Simulation summary

We ran HSE06//r2SCAN+rVV10 on the reaction O(surface) + 2 HF(g) → 2 F(surface) + H2O(g) on amorphous HfO2 with 10.0 oxygen atoms per nm² of its clean surface exchanged for fluorine at 2 F per O (1.20 nm² cell) (remark: not checked against measurements; a rebuilt layer, which a real surface needn't reach; one patch of a glass that a learned potential made; the slab may be too thin) and found that its cumulative average reaction energy up to this coverage, starting from zero is -1.55 eV and its mean ΔE_rxn from 7.5 nm⁻² up to this coverage is -1.12 eV.

We ran r2SCAN-D4//ωB97X-D3(BJ) on the gas-phase dissociative ionization e⁻ + CrCp → Cr + Cp⁺ + 2 e⁻ (remark: not checked against measurements) and found that its 0 K thermochemical limit for the reaction is 10.42 eV.

When randomly placed Lu vacancies in LuSi (space group Cmcm) (6.2 per 100 lattice sites, or 12% of the Lu sites) is calculated with r2SCAN on PBEsol geometries, the electronic density of states at the Fermi energy, N(EF) is 0.43 states/(eV atom).

When atomic N adsorbed on hydroxylated β-Ga2O3(010), with 5.8 terminal OH and 5.8 bridging OH per nm² (coverage 0.73 per nm², reacted: NOH (with OH from the surface, on Ga)) is calculated with rev-vdW-DF2//r2SCAN+rVV10 (remark: not checked against measurements; other products may be lower), the reactive adsorption energy E_ads vs. gas-phase adsorbate (more negative = stronger binding) is -2.12 eV.

When the 180° domain wall on (10-10) in wurtzite GaN (the zigzag inversion boundary IDB*, at +4% biaxial strain across the polar axis) is calculated with LDA on r2SCAN+rVV10 geometries (remark: not checked against measurements), the EDW is 270.9 mJ/m² and the Ea for one-step motion of the whole domain wall, per unit area is 418.9 mJ/m².

We ran HSE06 on r2SCAN geometries on an In atom (bonded to 6 O; 3.91 Å from the defect) at an O vacancy (charge +2; the missing O was bonded to 1 In and 2 Ga; nearest metals Ga at 1.7 Å, Ga at 1.8 Å, In at 2.1 Å, Ga at 3.0 Å and Ga at 3.2 Å) in amorphous InGaO_x (In/Ga = 1/1) (remark: such values missed their lab check, which had only other elements; a learned potential made the glass) and found that its ¹¹⁵In nuclear quadrupole coupling constant (C_Q) is 289 MHz.

When thermal ALD of Al3Ta on Al-terminated Al3Ta(110) from Ta((CH3)3CN)(N(CH3)2)3, then AlH3(N(CH3)3) (doses: 10 Pa for 2 s then 100 Pa for 10 s, with 5 s purges) is calculated with a mean-field microkinetic model on r2SCAN+rVV10//rev-vdW-DF2 (worse than guessing on published processes) (remark: this model missed its lab check; growth from the precursor alone may be false; the model has no sink for the precursor's carbon, so any that stays limits growth; some by-products' volatility is assumed; saturation is unsure, as dense layers rebuild the surface; the cycles deposit an excess of the co-reactant's metal, with solid AlN favoured; the co-reactant alone keeps depositing its own metal), the net Al growth per cycle at 200 °C is 49 atoms/nm², the net Ta growth per cycle at 200 °C is 0.00 atoms/nm², the net Al growth per cycle at 300 °C is 11000 atoms/nm² and the net Ta growth per cycle at 300 °C is 0.024 atoms/nm².

We ran r2SCAN+rVV10//rev-vdW-DF2 on the reaction SiClI* → SiCl* + I* on Si-terminated ZrSi2(021) (axes c < a < b) (remark: not checked against measurements) and found that its ΔrE for separately adsorbed species is -1.10 eV.